ordered Zn0.5Cd0.5In2O4 (F-43m, no. 216) by LDA (remark: doubtful: it includes the strain energy of another functional's geometry) → ΔH_mix relative to ZnIn2O4 (Fd-3m) and CdIn2O4 (Fd-3m) 11.06 meV atom⁻¹